Computed values

Crystal, Space group, Case, Theory, Work function φ [eV]
RhIrAl2, P4/mmm, (110) surface, r²SCAN, 5.0
intermetallic LaHg2(21-30) surface, "P6_3/mmc, hexagonal", -, r²SCAN, 3.5
Y2Fe3CoSi4, P4/nmm, (106) surface, r²SCAN, 3.9
manganese palladium arsenide (Mn2Pd4As), "P-4m2, tetragonal", (112) surface, r²SCAN, 4.7
Cu2NbSbO6, C2/m, (111) surface, r²SCAN, 5.7
intermetallic Rh2BeAl(101) surface, "P4/mmm, tetragonal", -, r²SCAN, 4.5
intermetallic Co6PdPt(110) surface, "Fm-3m, cubic", -, r²SCAN, 4.6
intermetallic Y6Rh5Cu(100) surface, "Cmmm, orthorhombic", -, r²SCAN, 3.5
niobium manganese arsenide (NbMnAs), "Pnma, orthorhombic", (210) surface, r²SCAN, 4.2
InSn3Sb, Imma, (100) surface, r2SCAN+rVV10, 4.2
intermetallic ZrRh2Pt(212) surface, "P4/mmm, tetragonal", -, r²SCAN, 4.4
potassium cobalt sulfide (KCo2S2), "I4/mmm, tetragonal", (105) surface, r²SCAN, 3.1